LaMnO4Sr (I4mm, No. 107); r2SCAN+U (remark: the magnetic order is undecided); magnetisation 0.49 T; size of the spin polarisation at Fermi level 100 %; lead of parallel spins over the best other order 2.2 meV per magnetic atom
IrC2O2Cl3 (C2/m); r2SCAN+D4; formation energy -0.8 eV per atom
Sc2Sn3Y3 (P63/mcm, No. 193); r²SCAN (remark: the magnetic order is undecided); largest atomic moment 0.15 μB; magnetisation 0.04 T; size of the spin polarisation at Fermi level 18 %; lead of parallel spins over the best other order 3 meV per magnetic atom
Cr2LiO4 (Imma, No. 74); r²SCAN; volume 9 Å³ per atom